Compound	Space group	Method	Optical dielectric constant (real part, 633 nm)	Imaginary part of the dielectric function at 633 nm
orthorhombic Ba₂IrPtAl₄	Amm2	r2SCAN	-2.6	8.6
Sc2RhPtGa4	Amm2	r2SCAN	-2.3	18
monoclinic Nb₂V₃P₂	C2/m	r2SCAN	-0.17	25
tetragonal Pt₁₂ZnSb₃	P4/mmm	r2SCAN	22	31